Crystal & Symmetry & Theory & Density of electronic states g(E) within roughly 0.2 eV on either side of the Fermi level [states/eV per atom] & Energy relative to the Pmm2 phase [meV/atom] \\
\hline
tetragonal Ta2S5 & I4/mmm & DFT-PBE & 0.435 & 88.94 \\